Task: estimate the Meep, on r2SCAN+U result for Ti<sub>2</sub>ZrO<sub>3</sub> [P-62m].
Answer: wire-grid polarizer extinction ratio at 365 nm 22.1 dB and 365 nm transmittance as a wire-grid polarizer 65 %